DFT results

At1 H4 N1 (#44) by r²SCAN -> theoretical Eg 3.44 eV
Cu1 Pd1 Sr2 (#160), -2% biaxial strain in the (11-20) plane by AM05 -> theoretical Eg 0.00 eV
vanadium monoselenide (#194), -2.4% biaxial strain in the (0001) plane by GGA-PBEsol (remark: not the ground state) -> theoretical Eg 0.00 eV
Br1 Cd3 I2 P1 (#6), +0.75% uniaxial strain along [010] by r²SCAN -> theoretical Eg 1.76 eV